At the r²SCAN level, an isolated [110] wire in vacuum, 0.46 nm in diameter, of AlPt in P213 (wire stoichiometry Al4Pt4, 8 atoms in the 1D unit cell, temperature 300 K, axial current flow) (remark: not checked against measurements; partly reconstructed from the ideal cut; gapped, so only thermal carriers conduct and the value is very unsure) shows a conductance in the ballistic limit of 0.0071 G₀, a conductance per unit cross-section in the ballistic limit of 0.0033 ×10¹⁵ S/m², a bulk-normalized ballistic conductance per area of 0.0167 and a conductivity relative to bulk at the same constant relaxation time of 0.0083.